{"compound": "hydroxylated monoclinic HfO2(001) with 7.6×10¹⁴ bridging OH/cm², after adsorbing 1.9×10¹⁴ HCl/cm²", "system": "1.05 nm² supercell", "method": "r2SCAN+rVV10", "mean atoms-in-molecules (AIM) charge by Bader partitioning for added Cl with Hf coordination number 1 [e]": -0.74, "d(Cl-Hf), mean for added Cl bonded to 1 Hf [Å]": 2.580}